HSE06 run on LaRu2In2B [P4/mmm], P substituting for B, 1 in 4 (remark: doubtful: it includes the strain energy of another functional's geometry) finished: substitution energy E_sub = -1.08 eV
PET-OMat-S (machine-learned potential) run on Zr2Co6B [Fm-3m], Cu substituting for Co, 1 in 24 finished: substitution energy E_sub = 0.36 eV